- calcium nitride chloride (R-3m), (0001) slab: r2SCAN+rVV10 surface formation energy 0.79 J/m²
- Tl2Ca3Cl8 (R-3m): r²SCAN total magnetic moment per atom 0.00 μB/atom
- molybdenum iron silicide (Mo₁₁FeSi₂₄) (C2), (110) slab: r²SCAN (remark: may be polar) surface formation energy 1.97 J/m²
- CdZn4Te5 (I-4): r2SCAN+rVV10 volume per atom 29.3 Å3/atom
- europium osmium phosphide (EuOs₂P₂) (I4/mmm): r²SCAN maximum atomic magnetic moment μ_max 6.79 μB, saturation magnetization 0.90 T, absolute value of the spin polarization at E_F 35 %, energy of the lowest non-ferromagnetic order relative to the ferromagnetic state 10 meV per magnetic atom
- copper iron oxide (Cu₅FeO₈) (F-43m), (100) slab: r2SCAN+U+rVV10 (remark: may be polar) surface formation energy 1.11 J/m²
- Co3InN (Pm-3m), (100) surface: RPBE (remark: on the CoIn side of (100), next to Co and In) dissociation barrier of adsorbed N₂ (RPBE) 3.46 eV, DFT-RPBE N₂ dissociation barrier starting from the gas-phase molecule 3.07 eV, E_ads(dissociated N₂, adjacent fragments, RPBE) 3.01 eV, transition-state energy E_TS for dissociative adsorption of N₂ with the RPBE functional 3.068 eV
- NaFeO2 (P41212): HSE06 calculated bandgap 4.50 eV